DFT results

Formula, Space group, System, Theory, Remark, Result
product complex for the gas-phase ligand-exchange reaction SiBr3CH3 + Al(CH3)3 → SiBr2(CH3)2 + Al(CH3)2Br, -, spin singlet, ωB97X-D3(BJ), -, Si–Br separation for the bond that undergoes scission in the reaction 3.92 Å; Mayer bond order of the Si–Br bond broken in the reaction 0.03; Al–C separation for the bond that undergoes scission in the reaction 4.00 Å; Mayer bond order of the Al–C bond broken in the reaction 0.00; Si–C separation for the bond created by the reaction 1.84 Å; Mayer bond order for the silicon–carbon bond established in the course of the reaction 1.20
aluminum nitride, -, "defect pair of carbon incorporated on the nitrogen sublattice and gallium incorporated on the aluminum sublattice, charge +1, spin 1, about C1 symmetry, nucleus: Ga with 3 N at 1.90 to 1.94 Å and 1 C at 2.00 Å, part of the defect, 2.0 Å from the atom with the most spin", HSE06, -, nuclear quadrupole coupling constant (NQCC) of gallium-69 -15.0 MHz; electric field gradient asymmetry parameter 0.69; Voronoi spin population of the atom 0.024 electrons; site-projected net spin of s character (PAW sphere) -0.008 electrons; l = 1 component of the spin population in the atom's PAW sphere 0.014 electrons; Nd↑ − Nd↓ in the atom's PAW sphere 0.023 electrons
tetragonal Nb4N3 (niobium nitride), I4/mmm, "bismuth incorporated on the niobium sublattice, energetically preferred site among the inequivalent ones", PBEsol on r²SCAN geometries, not checked against measurements, heat of solution of bismuth (references: bulk Bi and bulk Nb) 5.89 eV
AlF2I(a) → AlFI(a) + F(a) on the Al-terminated (10-11) face of Ni2Al3, -, -, rev-vdW-DF2, this method puts whole depositions too far uphill, "reaction energy relative to isolated adsorbed species, without coadsorbate interactions 0.32 eV"
zircon-type ZrSiO4, -, "defect pair of nitrogen incorporated on the oxygen sublattice and an oxygen-site vacancy, charge 0, spin 1/2, about Cs symmetry, nucleus: Zr with 6 O at 2.07 to 2.27 Å and 1 N at 2.12 Å, 3.06 Å from the atom with the most spin", r²SCAN on HSE06 geometries, this charge is never the stable one, ⁹¹Zr nuclear quadrupole coupling constant (NQCC) -42.5 MHz; Voronoi spin population of the atom 0.044 electrons
adsorbate-free (111) surface of CoSi2 with Si/Co/Si as its top three atomic layers, -, "F atom (bonded to Mo; 3.0 Å above the adsorbate-free surface's top heavy atom) of intact adsorbed MoF6, surface concentration Γ = 0.91 nm⁻²", RPBE ΔSCF on r²SCAN+rVV10 geometries, "its lab check passed, but had no case like this; partly dissociated, with a bond stretched by over 18%; at best metastable, as a reacted form is lower", "F 1s binding energy (referenced to the Fermi level, calibrated to one measured line) 683.74 eV"
"rearranged form of bare monoclinic ZrO2(001), after adsorbing 5.6 HCl per nm²", -, "reaction HCl(g) → HCl(surface, split or whole), 1.07 nm² cell", HSE06//r²SCAN+rVV10, "not checked against measurements; a rebuilt layer, which a real surface needn't reach", average ΔE of reaction over the coverage range from zero to the present coverage -1.37 eV; ΔEr averaged over the coverage interval starting at 2.8 nm⁻² and ending at this coverage -0.99 eV
amorphous Ga-Zn-O with Ga:Zn = 2:1, -, "Ga atom (with a share of the trapped electrons; neighbours O at 1.86, 1.99 and 2.04 Å; nearest metal Zn at 2.56 Å; 3.43 Å from the defect) at interstitial H (charge -1; as a hydroxyl; nearest metals Ga at 2.4 Å, Ga at 2.4 Å, Ga at 2.7 Å, Zn at 2.8 Å and Ga at 3.1 Å)", r²SCAN, such values missed their lab check; a learned potential made the glass; metals trap two of the electrons; includes a lasting rearrangement of the glass, ⁷¹Ga C_Q -30.9 MHz; quadrupolar asymmetry parameter ηQ 0.58
adsorbate-free Ru(0001), -, "surface Ru atom (bonded to 9 Ru, and to N and Zr of the adsorbate; 0.2 Å above the adsorbate-free surface's top heavy atom; one of 2 alike) beside intact adsorbed Zr(NEtMe)4, surface concentration Γ = 0.63 nm⁻²", r²SCAN ΔSCF on r²SCAN+rVV10 geometries, "its lab check passed, but had no case like this", "Ru 3d5/2 binding energy (referenced to the Fermi level, calibrated to one measured line) 279.71 eV; ΔBE(Ru 3d5/2) vs. the substrate peak -0.28 eV; Ru 3d5/2 initial-state shift vs. the substrate line -0.30 eV; Ru 3d5/2 core-level shift from the substrate line (final-state part only) 0.02 eV"
hydroxylated β-Ga2O3(010) surface with 5.8 terminal and 5.8 bridging OH groups per nm², -, "F atom (bonded to Mo; F-Mo 1.86 Å) of intact adsorbed MoF6, surface concentration Γ = 0.73 nm⁻²", HSE06 ΔSCF on r²SCAN+rVV10 geometries, "not checked against measurements; at best metastable, as a reacted form is lower; a bond of the surface opens; less sure, as electrons probably drifted into a level that the hole pulls down", ΔBE(F 1s) vs. F bonded to Mo in MoF6(g) -3.00 eV
intermediate in the aqueous cleavage of the Si-O bond of Si(OH)3-OAs(OH)2 (a cluster model of arsenic-doped oxide) by HO2⁻ (keeping its O-O bond), -, "3 further explicit waters, etchant at 1 mol/L, associative path; at this point: adduct", ωB97M-V/SMD//B3LYP-D4, -, Si(central)–O(leaving) Wiberg index 0.65; IAO net charge q(Si) of the central atom 1.83 e; IAO charge q(O) of the leaving atom -0.94 e
ZrSi2, Cmcm, "randomly placed Cl atoms on Si sites, 5.9 per 100 lattice sites, or 9% of the Si sites", PBEsol, -, typical Cl–Cl nearest-neighbor distance 3.96 Å; typical shortest Cl–Zr distance for each Cl atom 2.64 Å; typical shortest Cl–Si distance for each Cl atom 2.79 Å; typical Zr–Zr nearest-neighbor distance 3.58 Å; typical shortest Zr–Si distance for each Zr atom 2.69 Å; typical Si–Si nearest-neighbor distance 2.43 Å